Calculated properties

Compound & Space group & Functional & Remark & Result & lab value \\
\hline
Sr$_{4}$Os$_{6}$O$_{19}$ & I23 & r2SCAN meta-GGA & - & theoretical lowest direct bandgap 0.18 eV & - \\
Sr$_{2}$Ca(PO$_{4}$)$_{2}$ & R-3m & HSE06 hybrid DFT & - & theoretical lowest direct bandgap 7.53 eV; crystallographic density D$_{x}$ 4.15 g/cc; ΔE vs. competing phases 19 meV per atom & - \\
CuNi2Mn3(PO4)6 & R3 & HSE06 hybrid DFT & - & theoretical lowest direct bandgap 1.72 eV & - \\
K$_{2}$CuSb & Cmcm & r2SCANh & - & theoretical lowest direct bandgap 2.01 eV; crystallographic density D$_{x}$ 3.36 g/cc; ΔE vs. competing phases -7 meV per atom & - \\
CdGeO$_{3}$ & C2/c & HSE06 hybrid DFT & - & theoretical lowest direct bandgap 3.48 eV; theoretical E$_{g}$^SOC 3.32 eV; crystallographic density D$_{x}$ 5.86 g/cc; ΔE vs. competing phases 1 meV per atom & density 5.7 g/cm³ (diopside type, direct density measurement) \\
Mg4CdS5 & R3m & HSE06 hybrid DFT & - & theoretical lowest direct bandgap 3.34 eV; crystallographic density D$_{x}$ 2.64 g/cc; ΔE vs. competing phases 22 meV per atom & - \\
MgAlON & Pca21 & r2SCAN meta-GGA & - & theoretical lowest direct bandgap 3.57 eV & - \\
CaSO3 & Pnma & HSE06 hybrid DFT & - & theoretical lowest direct bandgap 6.22 eV & - \\
Sc$_{2}$SeS$_{2}$ & Immm & HSE06 hybrid DFT & - & theoretical lowest direct bandgap 2.59 eV; theoretical E$_{g}$^SOC 2.10 eV; crystallographic density D$_{x}$ 3.39 g/cc; ΔE vs. competing phases 17 meV per atom & - \\
DyZnAsO & P4/nmm & HSE06 hybrid DFT & 4f levels left out & theoretical lowest direct bandgap 1.76 eV; theoretical E$_{g}$^SOC 1.65 eV & - \\
MgBe2As2 & P-3m1 & HSE06 hybrid DFT & - & theoretical lowest direct bandgap 3.19 eV; crystallographic density D$_{x}$ 4.04 g/cc; ΔE vs. competing phases -50 meV per atom & - \\
SrBiBS4 & C2/m & HSE06 hybrid DFT & - & theoretical lowest direct bandgap 2.55 eV & - \\